Simulation summary

formula & symmetry & case & functional & result \\
\hline
TaVFe & Imma & - & PET-OMat-S (machine-learned potential) & shear modulus (Hill average) 75.73 GPa; Young's modulus (Hill average) 201.3 GPa; Poisson's ratio (Hill average) 0.329; longitudinal speed of sound in a polycrystal 5.098 km/s; transverse speed of sound in a polycrystal 2.575 km/s; elastic Debye temperature 357.1 K \\
LaY4Au5 & P4/mmm & (110) surface, 5.0 Å film & HSE06 & work function 3.1 eV \\